PBEsol on HSE06 geometries run on wurtzite AlN (P63mc), S on N's site next to a vacancy of N, charge -1, spin 1/2, about C1 symmetry, nucleus: Al with 4 N at 1.86 to 1.90 Å, 6.07 Å from the atom with the most spin finished: quadrupole coupling eQVzz/h of ²⁷Al = -4.06 MHz, net spin on the atom (in its Voronoi cell) = 0.009 electrons